Computed values

Calculations on N,N-dimethyltrimethylsilylamine on a bare GaSb(110) slab (not dissociated, surface concentration 0.63E14 cm-2) with r²SCAN+rVV10 yield a surface distortion energy of 0.38 eV, a molecular deformation energy on adsorption of 0.27 eV, a ΔE_int of the deformed adsorbate and slab of -1.67 eV and a change in nonlocal dispersion energy on adsorption of -0.49 eV.